Relaxed structures from a DFT study of one Xe atom on free-standing monolayer h-BN with a 16-atom hole (four rings, fused as in pyrene) whose 10 rim atoms each carry one H; the relaxed defect's two sides differ

They can include metastable forms, forms that only their symmetry keeps from distorting, and reference structures, such as a clean host or a free molecule. Many lattices were held, and may come from another functional. Learned potentials proposed many of the starting structures, and made any amorphous part.

A sheet (56 B, 10 H, 56 N and 1 Xe atoms), relaxed in r2SCAN+rVV10:
123
Lattice="19.9864 0 0 -9.9932 17.3087 0 0 0 14" pbc="T T F"
H 9.43 14.527 5.118
N 6.826 14.778 5.149
H 7.7 15.277 5.108
H 16.442 0.132 5.176
N 9.37 10.463 5.239
B 8.123 11.189 5.236
B 10.621 11.172 5.23
N 8.134 12.636 5.184
N 10.622 12.618 5.191
B 9.381 13.333 5.158
B 11.862 13.335 5.227
B 6.872 13.359 5.193
H -8.171 14.53 5.196
B 5.609 15.513 5.204
N 5.578 16.936 5.207
B 14.367 0.374 5.305
N 10.62 8.306 5.336
B 6.873 9.03 5.349
B 9.37 9.023 5.307
B 11.871 9.023 5.327
N 6.875 10.471 5.292
N 11.871 10.464 5.273
B 5.623 11.194 5.304
B 13.117 11.19 5.313
N -6.88 12.637 5.301
N 3.122 12.633 5.347
N 5.623 12.632 5.257
B 4.37 13.354 5.289
N 4.359 14.792 5.269
B 3.119 15.519 5.323
N 3.12 16.964 5.337
B 9.371 0.377 5.449
B 11.868 0.375 5.387
N 11.867 1.82 5.404
N 14.367 1.825 5.375
H 16.624 1.958 5.447
B 10.621 2.54 5.432
B 13.113 2.542 5.405
B 15.588 2.557 5.443
N 10.621 3.983 5.433
N 13.117 3.984 5.435
B 9.373 4.705 5.439
B 11.868 4.705 5.427
N 9.372 6.146 5.41
N 11.869 6.146 5.411
B 8.123 6.867 5.406
B 10.621 6.865 5.386
B 13.118 6.866 5.418
N 5.625 8.309 5.408
N 8.122 8.307 5.352
N 13.119 8.307 5.381
B 4.374 9.031 5.415
B 14.367 9.03 5.4
N -5.622 10.472 5.371
N -3.122 10.475 5.44
N 1.876 10.473 5.43
N 4.375 10.472 5.365
B -4.37 11.194 5.402
B -1.872 11.196 5.447
B 0.626 11.195 5.436
B 3.124 11.193 5.38
N -4.371 12.633 5.4
N -1.873 12.638 5.439
N 0.625 12.637 5.415
B -5.619 13.358 5.37
B -3.123 13.359 5.432
B -0.624 13.358 5.43
B 1.874 13.356 5.377
N -5.575 14.775 5.415
N -0.624 14.801 5.434
N 1.87 14.799 5.368
H -6.447 15.278 5.408
B 0.625 15.521 5.407
N 0.625 16.964 5.414
B 6.875 0.38 5.504
N 6.88 1.823 5.517
N 9.373 1.82 5.456
B 8.129 2.543 5.484
N 5.631 3.988 5.541
N 8.125 3.985 5.473
N 15.611 3.98 5.504
B 6.879 4.709 5.49
B 14.363 4.707 5.467
N 4.377 6.146 5.521
N 6.875 6.148 5.455
N 14.366 6.147 5.462
N -3.123 6.151 5.537
B -1.872 6.874 5.547
B 3.126 6.869 5.525
B 5.625 6.868 5.462
B 15.617 6.869 5.482
N -4.371 8.311 5.451
N -1.873 8.316 5.505
N 0.629 8.315 5.512
N 3.127 8.31 5.472
B -3.121 9.033 5.465
B -0.622 9.034 5.493
B 1.877 9.033 5.472
N -0.623 10.476 5.461
N -3.118 14.803 5.456
B -4.37 15.521 5.466
B -1.871 15.522 5.456
N -4.377 16.974 5.518
N -1.872 16.966 5.47
B 4.389 0.394 5.581
N 4.39 1.827 5.601
B 3.151 2.545 5.645
B 5.642 2.551 5.554
N 3.132 3.973 5.626
B 1.875 4.704 5.636
B 4.379 4.706 5.564
B 16.868 4.706 5.571
N 1.88 6.149 5.579
N -0.622 6.164 5.593
B 0.629 6.873 5.563
H -6.661 17.146 5.618
H 2.142 1.905 5.692
H 0.63 3.027 5.73
H 18.115 3.029 5.694
N -1.869 4.036 5.663
N 0.624 4.034 5.693
B -0.622 4.721 5.655
Xe 10.543 10.51 8.892

A sheet (56 B, 10 H, 56 N and 1 Xe atoms), relaxed in r2SCAN+rVV10:
123
Lattice="19.9864 0 0 -9.9932 17.3087 0 0 0 14" pbc="T T F"
H 16.617 1.943 6.127
B 15.584 2.541 6.21
H 0.629 3.005 6.245
H 18.12 3.011 6.165
N -1.867 4.018 6.2
N 15.609 3.965 6.234
B 16.869 4.69 6.236
H 16.448 0.113 6.324
B 14.368 0.356 6.333
N 14.364 1.808 6.285
B 13.112 2.525 6.33
N 0.625 4.013 6.273
N 13.116 3.967 6.328
B -0.62 4.701 6.261
B 14.362 4.691 6.298
N -3.122 6.133 6.294
N -0.62 6.145 6.318
N 14.366 6.13 6.334
B -1.871 6.856 6.328
B 15.618 6.852 6.335
N 5.583 16.918 6.348
B 9.372 0.359 6.448
B 11.869 0.357 6.395
N 9.374 1.802 6.441
N 11.868 1.802 6.378
H 2.14 1.886 6.397
B 3.15 2.525 6.415
B 10.621 2.523 6.409
N 3.132 3.953 6.397
N 10.621 3.965 6.407
B 1.875 4.683 6.353
B 4.379 4.686 6.433
B 9.374 4.687 6.435
B 11.868 4.687 6.377
N 1.88 6.129 6.387
N 4.377 6.127 6.442
N 9.372 6.128 6.443
N 11.87 6.128 6.396
B 3.126 6.849 6.429
B 10.621 6.847 6.431
B 13.119 6.849 6.382
B 0.629 6.854 6.372
N -4.37 8.293 6.383
N -1.872 8.297 6.38
N 0.629 8.296 6.412
N 13.12 8.289 6.418
B -3.12 9.015 6.402
B -0.621 9.015 6.414
B 1.877 9.014 6.445
B 11.872 9.005 6.45
B 14.368 9.013 6.418
N -3.12 10.456 6.444
N -0.622 10.457 6.449
N 1.872 14.781 6.446
N 4.363 14.775 6.427
N 6.832 14.763 6.426
H 7.707 15.264 6.413
B 0.626 15.503 6.45
B 3.121 15.501 6.418
B 5.613 15.497 6.4
N 0.626 16.946 6.433
N 3.121 16.946 6.38
B 4.388 0.376 6.476
B 6.876 0.362 6.476
N 4.389 1.808 6.455
N 6.881 1.804 6.467
B 5.641 2.532 6.46
B 8.13 2.525 6.455
N 5.63 3.969 6.454
N 8.126 3.966 6.453
B 6.879 4.69 6.457
N 6.875 6.129 6.461
B 5.625 6.85 6.46
B 8.124 6.849 6.46
N 3.127 8.291 6.452
N 5.625 8.291 6.472
N 8.123 8.289 6.472
N 10.621 8.288 6.453
B 4.375 9.013 6.47
B 6.874 9.012 6.479
B 9.371 9.006 6.473
N 9.371 10.447 6.488
N 11.871 10.447 6.476
N -5.62 10.454 6.455
N 1.877 10.455 6.465
N 4.376 10.455 6.478
N 6.876 10.454 6.485
B -4.368 11.176 6.462
B -1.871 11.178 6.457
B 0.627 11.177 6.463
B 3.125 11.176 6.472
B 5.625 11.177 6.48
B 8.125 11.173 6.488
B 10.622 11.156 6.492
B 13.118 11.172 6.479
N -6.879 12.619 6.504
N -4.368 12.614 6.487
N -1.871 12.619 6.475
N 0.626 12.619 6.471
N 3.123 12.616 6.468
N 5.626 12.616 6.471
N 8.136 12.62 6.485
N 10.622 12.603 6.508
B -5.617 13.339 6.502
B -3.12 13.341 6.485
B -0.622 13.34 6.473
B 1.875 13.339 6.463
B 4.373 13.337 6.457
B 6.875 13.344 6.462
B 9.382 13.317 6.499
B 11.862 13.319 6.517
H -8.173 14.514 6.536
H 9.431 14.512 6.502
N -5.572 14.756 6.513
N -3.116 14.785 6.49
N -0.622 14.783 6.471
H -6.444 15.259 6.519
B -4.368 15.503 6.498
B -1.87 15.504 6.478
N -1.871 16.949 6.471
N -4.376 16.957 6.489
H -6.664 17.13 6.48
Xe 19.336 0.421 7.873

A sheet (56 B, 10 H, 56 N and 1 Xe atoms), relaxed in r2SCAN+rVV10:
123
Lattice="19.9864 0 0 -9.9932 17.3087 0 0 0 14" pbc="T T F"
Xe 19.482 0.274 6.199
H 16.621 1.942 7.435
N 14.365 1.808 7.522
B 13.112 2.525 7.546
B 15.586 2.54 7.48
H 18.121 3.009 7.462
N -1.866 4.016 7.487
N 13.116 3.966 7.546
N 15.61 3.964 7.492
B -0.62 4.7 7.54
B 14.362 4.691 7.53
B 16.869 4.689 7.502
N -3.122 6.133 7.541
H 16.448 0.113 7.565
B 9.372 0.359 7.642
B 11.869 0.357 7.592
B 14.368 0.355 7.558
N 9.374 1.802 7.632
N 11.867 1.802 7.577
B 10.621 2.523 7.602
H 0.627 3.003 7.561
N 0.625 4.011 7.57
N 10.621 3.965 7.601
B 1.874 4.683 7.624
B 9.374 4.687 7.629
B 11.868 4.687 7.58
N -0.621 6.144 7.57
N 1.88 6.129 7.631
N 9.372 6.128 7.637
N 11.869 6.128 7.598
N 14.366 6.13 7.558
B 10.621 6.847 7.629
B 13.119 6.849 7.593
B -1.871 6.856 7.569
B 0.629 6.854 7.61
B 15.618 6.852 7.565
N -4.37 8.293 7.604
N -1.872 8.297 7.604
N 0.629 8.296 7.629
N 13.119 8.29 7.626
B -3.12 9.015 7.619
B -0.621 9.015 7.627
B 1.877 9.014 7.65
B 14.368 9.013 7.633
N -0.622 10.457 7.649
N 1.872 14.781 7.636
N 4.362 14.774 7.631
B 0.626 15.503 7.64
B 3.121 15.501 7.616
B 5.613 15.496 7.624
N 0.626 16.946 7.622
N 3.121 16.946 7.585
N 5.583 16.918 7.579
B 4.389 0.376 7.725
B 6.876 0.362 7.69
N 4.389 1.809 7.711
N 6.88 1.805 7.681
H 2.14 1.887 7.727
B 3.15 2.526 7.703
B 5.642 2.532 7.69
B 8.129 2.525 7.654
N 3.131 3.953 7.668
N 5.631 3.969 7.679
N 8.126 3.966 7.651
B 4.379 4.686 7.671
B 6.879 4.69 7.665
N 4.377 6.127 7.665
N 6.875 6.129 7.664
B 3.126 6.849 7.653
B 5.625 6.85 7.668
B 8.124 6.849 7.658
N 3.127 8.292 7.659
N 5.625 8.291 7.673
N 8.123 8.289 7.671
N 10.621 8.288 7.655
B 4.375 9.013 7.67
B 6.874 9.012 7.679
B 9.371 9.006 7.676
B 11.871 9.006 7.657
N 9.371 10.447 7.702
N 11.871 10.447 7.692
N -5.62 10.455 7.67
N -3.121 10.456 7.651
N 1.877 10.456 7.658
N 4.376 10.455 7.674
N 6.876 10.454 7.689
B -4.369 11.176 7.673
B -1.871 11.178 7.658
B 0.627 11.177 7.656
B 3.125 11.176 7.665
B 5.624 11.177 7.683
B 8.124 11.173 7.705
B 10.621 11.156 7.715
B 13.117 11.172 7.698
N -6.88 12.619 7.73
N -4.369 12.615 7.697
N -1.872 12.62 7.672
N 0.626 12.619 7.659
N 3.123 12.616 7.659
N 5.625 12.616 7.679
N 8.136 12.62 7.723
B -5.617 13.339 7.722
B -3.121 13.341 7.689
B -0.623 13.34 7.665
B 1.875 13.339 7.652
B 4.372 13.337 7.657
B 6.875 13.344 7.691
N -5.573 14.756 7.735
N -3.116 14.785 7.696
N -0.623 14.783 7.662
N 6.832 14.763 7.664
H 7.706 15.264 7.668
B -4.368 15.503 7.716
B -1.87 15.504 7.677
N -1.871 16.949 7.673
N -4.376 16.957 7.715
H -6.664 17.13 7.741
N 10.622 12.602 7.752
B 9.381 13.317 7.761
B 11.862 13.319 7.76
H -8.173 14.513 7.789
H 9.43 14.51 7.801
H -6.445 15.26 7.751
